Computed values

At the G0W0 from r²SCAN level, rubidium hexafluoroantimonate in R-3 shows a calculated band gap by G0W0 of 10.47 eV.

At the G0W0 from r²SCAN level, TmAgW2O8 in P2/c (remark: 4f levels left out) shows a calculated band gap by G0W0 of 3.42 eV.